DFT results

[PET-MAD-S 1.6 (machine-learned potential)] NiAs-type MoN, [11-20], [1-100] shear strain component = +5.4%: strain energy per atom = 10.88 meV atom⁻¹, shearing stress = 6.737 GPa
[r2SCAN] ScWFe (Imma, #74): total magnetic moment per atom = 0.28 μB per atom
[HSE06] HfMoS3Te (P3m1, #156): calculated band-gap energy = 0.00 eV
[SevenNet-0+D3(BJ) (machine-learned potential)] Mg2InSbO6 (R3): Voigt–Reuss–Hill shear modulus = 71.07 GPa, E_VRH = 184.7 GPa, elastic stiffness coefficient c11 = 263.6 GPa, elastic stiffness coefficient c12 = 118.5 GPa, elastic stiffness coefficient c13 = 99.88 GPa, elastic stiffness coefficient c33 = 226.0 GPa
[revTPSS] BaTiO3 (Amm2, #38) (remark: doubtful): directionally averaged hole effective mass (harmonic mean) = 1.154 m_e
[rev-vdW-DF2] Pd3Sb2Sn3 (R-3m, #166): average DOS within approximately ±0.2 eV of the Fermi level = 0.492 states/eV per atom
[TPSS] Ti2VAu (P4/mmm): average DOS within approximately ±0.2 eV of the Fermi level = 1.079 states/eV per atom, mean Fermi velocity ⟨vF⟩ = 3.039 10⁵ m/s
[vdW-DF2] CrMo3 (Fm-3m), at 5 GPa: average DOS within approximately ±0.2 eV of the Fermi level = 0.634 states/eV per atom, Voigt–Reuss–Hill shear modulus = 105.6 GPa, E_VRH = 276.7 GPa, elastic stiffness coefficient c11 = 424.3 GPa, elastic stiffness coefficient c12 = 152.3 GPa, elastic stiffness coefficient c44 = 89.08 GPa
[SevenNet-0+D3(BJ) (machine-learned potential)] Ga4Al3As7 (C2, #5), C2 atomic arrangement with 62% mixed pairs: θD^el = 299.1 K
[PBEsol] ZnSc2GeN4 (I-42m, #121), with the lattice vectors of ZnIn2GeN4: elastic stiffness coefficient c33 = 190.6 GPa, elastic stiffness coefficient c44 = 60.78 GPa, Poisson's ratio from the Hill-averaged bulk and shear moduli = 0.330, speed of sound (longitudinal, polycrystalline) = 6.699 km s⁻¹, transverse sound velocity vt of the polycrystalline aggregate = 3.377 km s⁻¹, θD^el = 476.2 K
[optB88-vdW] Cd4SnSiO8 (P2/m, #10), at a pressure of 6 GPa (remark: doubtful): directionally averaged hole effective mass (harmonic mean) = 4.808 m_e
[PBEsol] Au3AgIn3Sb2 (I-4m2, #119), (110)-plane biaxial strain: -3%: calculated band-gap energy = 0.00 eV
[PBEsol] Ba2TlSbO6 (Fm-3m, #225): average volume per atom = 14.8 Å³ per atom
[PBEsol] Mg4SnSiO8 (P3m1, #156): directionally averaged hole effective mass (harmonic mean) = 3.388 m_e
[PBEsol+SOC] Pd3Fe (P6_3/mmc, #194): average DOS within approximately ±0.2 eV of the Fermi level = 0.684 states/eV per atom, highest spin magnetic moment among all atomic sites = 3.244 Bohr magnetons, maximum absolute m_orb over all atomic sites = 0.066 Bohr magnetons; vs measured: Pd3Fe (Cu3Au type, Pm-3m): ordered moment = 2.73 μB (for Fe, 300 K, neutron diffraction and magnetization)
[optB88-vdW] CuAgSb2Se4 (Pmn2_1, #31) (remark: doubtful: it includes the strain energy of another functional's geometry): ΔEf = -0.18 eV/atom